compound & case & method & remark & result \\
\hline
perovskite BaTiO3 with 4 Ca for Ba and 4 Zr for Ti in 8 formula units & one quasi-random cell, stress-free, space group P1 & r²SCAN+rVV10 & not checked against measurements & average Zr–ligand bond length 2.083 Å; minimum first-shell bond length R$_{min}$ of Zr 2.004 Å; CN_eff(Zr) 5.8; maximum Zr displacement from the ideal position 0.16 Å; maximum O displacement from the ideal position 0.60 Å \\
o-ZrO$_2$ (Pca2₁, polar) & (101) film at +1% biaxial strain & r²SCAN+rVV10 & - & mean bond distance of Zr to its bonded neighbours 2.152 Å \\